GaAlB2N4 (No. 8) by HSE06@PBE → computed direct band gap 5.409 eV